- initially bare GaAs(110) surface at HCl coverage of 6.7 nm⁻², removal of one surface atom as GaCl3(g), A = 1.35 nm² per surface cell: r2SCAN+rVV10 (remark: not checked against measurements; a rebuilt layer, which a real surface needn't reach; an upper bound) removal energy (at the easiest site found, with any ligands taken from the surface) 2.93 eV
- an O vacancy near the interface of amorphous Al2O3 on ZnO(11-20), 3.9 Å into the ZnO from interface 2, at a site bonded to 4 Zn: HSE06 hybrid DFT (remark: one site in one model; this method missed its lab check; includes rebonding) mass-weighted displacement ΔQ between the charge states (+2/0) 12.5 amu^½ Å